Calculated properties

formula	case	functional	bond-forming H···Cl distance [Å]	Mayer bond order (MBO) of the H–Cl bond being formed
transition state for the gas-phase protolysis reaction SnCl₄ + H₂O₂ → Sn(OOH)Cl₃ + HCl	singlet PES	ωB97X-D3(BJ)	1.46	0.63